DFT results

The (110) facet of tetragonal Au6Nb5Pd4 in #86 was studied in r²SCAN, where its specific surface energy equals 1.84 J/m². The (001) facet of tetragonal Ge5MoNb4Sb5 in #129 (differently terminated) was studied in r²SCAN, where its specific surface energy equals 0.94 J/m². The (101) surface of Ti4WGe3 in I4/mcm was studied in r²SCAN, where its specific surface energy equals 2.00 J/m². The (100) facet of tetragonal FInRa2Sb2 in #132 was studied in r²SCAN, where its specific surface energy equals 0.43 J/m². Within r²SCAN, the (100) facet of tetragonal HfNb2O6 in #136 is found to have a specific surface energy of 0.91 J/m². The (100) facet of cubic Laves phase Cr2Ta (non-spin-polarized) was studied in r²SCAN, where its specific surface energy equals 3.63 J/m². Within r²SCAN, the (100) facet of orthorhombic O5PaV in #28 is found to have a specific surface energy of 0.88 J/m². Within r²SCAN, the (112) facet of orthorhombic IrLaO3 in #62 is found to have a specific surface energy of 1.55 J/m². The (0001) surface of La4Ir9Si2 in P-3m1 was studied in r2SCAN+rVV10, where its specific surface energy equals 2.10 J/m². Within r2SCAN+rVV10, the (11-20) facet of hexagonal AlCaSbTe in #186 is found to have a specific surface energy of 0.57 J/m². Within r2SCAN+rVV10, the (130) facet of monoclinic BeF2 in #12 is found to have a specific surface energy of 0.25 J/m². Within GGA-PBEsol, the (10-1) facet of monoclinic Ni2TaTe3 in #11 (non-spin-polarized) is found to have a specific surface energy of 0.07 J/m².